First-principles data

Formula	Space group	Case	Method	Result
CrMnO4	Cmmm	-	PW91	electronic density of states near the Fermi level (within about 0.2 eV) 0.317 states/eV per atom; spin polarization ratio near the Fermi energy -70.54 %; largest atomic spin magnetic moment 2.411 Bohr magnetons
iron monosilicide	P63/mmc	optimized from the NiAs prototype	DFT-LDA	electronic density of states near the Fermi level (within about 0.2 eV) 0.732 states/eV per atom; average v_F 3.709 10⁵ m/s; spin polarization ratio near the Fermi energy -18.89 %; largest atomic spin magnetic moment 0.961 Bohr magnetons